{"compound": "HfO2(001) (monoclinic, clean surface)", "system": "surface O atom (bonded to 2 Hf, and to Mo of the adsorbate; 0.1 Å above the adsorbate-free surface's top heavy atom) beside intact adsorbed MoO2Cl2, coverage 0.95 per nm²", "method": "r²SCAN+rVV10", "remark": "the surface is metastable, as it has a lower form; partly dissociated, with a bond stretched by over 18%; at best metastable, as a reacted form is lower; a bond of the surface opens", "d_min(O–Hf) [Å]": 2.04, "length of the longest oxygen–hafnium bond [Å]": 2.48, "interatomic distance of the O-Mo bond (substrate to adsorbate) [Å]": 1.92}